Computed values

## V_O in a-Ga₂O₃, 180-atom cell, configuration 1
r2SCAN + transition-state theory results
remark: a learned potential made the glass; not checked against measurements
log10 of the effective defect diffusivity in cm²/s at 100 °C, Fermi level at the conduction band minimum, including trapping at charge 0: -29.8
log10 of the effective defect diffusivity in cm²/s at 200 °C, Fermi level at the conduction band minimum, including trapping at charge 0: -23.5
log10 of the effective defect diffusivity in cm²/s at 300 °C, Fermi level at the conduction band minimum, including trapping at charge 0: -19.4
log10 of the effective defect diffusivity in cm²/s at 400 °C, Fermi level at the conduction band minimum, including trapping at charge 0: -16.5

## bare (100) face of TiN, (2,4-dimethylpentadienyl)(ethylcyclopentadienyl)ruthenium adsorbed on a full inhibitor layer of pyridine (bound by pyridine → C5H4N* + ½ H2; 4.5 per nm²), 1.78 nm² surface unit cell
transition-state theory on r2SCAN+rVV10 results
remark: not checked against measurements; with estimated vibrations
150 °C rate constant for desorption as the intact molecule, as log10(k/s⁻¹): 12.6

## β-Si₃N₄(0001) with 6.0 NH₂/nm² and 6.0 NH/nm², band of the symmetric C-H stretch of CH3 bonded to Si (one mode per cell) at the reacting site after the step N-H* + SiMe2(NMe2)2 → N-SiMe(NMe2)2* + CH4, 1.5 nm² supercell
rev-vdW-DF2 results
remark: not checked against measurements; the product may have lower forms
IR band intensity per simulation cell (electric field along the surface normal): 4.9 km/mol

## Mo(110), with half a layer of O in threefold hollows (2×1), C atom (bonded to 2 H, C and Zn) of intact adsorbed ZnEt2, coverage 0.89 per nm²
PBEsol ΔSCF on r2SCAN+rVV10 geometries results
remark: its lab check passed, but had no case like this; at best metastable, as a reacted form is lower
carbon 1s electron binding energy below the Fermi level after calibration against a single experimental peak: 283.15 eV